Simulation summary

rhombohedral MgGeS$_{2}$ [R-3m]
functional: HSE06 with spin-orbit coupling
HSE06 direct–fundamental gap difference including SOC: 0.31 eV
SOC-induced band gap narrowing (HSE06): 0.00 eV

tetragonal CuIn$_{2}$PS$_{2}$ [I-4m2]
functional: HSE06 with spin-orbit coupling
HSE06 direct–fundamental gap difference including SOC: 0.00 eV
SOC-induced band gap narrowing (HSE06): 0.00 eV